formula & system & method & remark & result \\
\hline
β-phase Si₃N₄(0001) with F at 6.0 per nm² and NH at 6.0 per nm² & recoil ejection of NH from the surface, kick 25° from the outward normal at a random open azimuth to the group NH as a whole, which has 2 N-Si bonds to the surface and whose N lies 1.32 Å below the highest atom, 1.50 nm² cell at 0 K & r2SCAN+rVV10 on r2SCAN geometries & not checked against measurements & frozen-geometry removal energy E_rem of neutral NH 7.74 eV \\
W(110)/a-Al₂O₃/W(110) stack with 6.2 extra O atoms per nm² & N on O's site (1.2 Å outside the electrode's outer plane; nearest its centre are N at 0.0 Å, Al at 1.8 Å and W at 2.0 Å) in a stack & PBEsol on r2SCAN geometries & atoms' shifts narrowly missed their lab check; one small model of the interface; the stack has a lower, rebuilt form & initial-state contribution to the defect-induced Al 2p binding-energy shift of an atom 3.7 Å from the defect's center -0.06 eV \\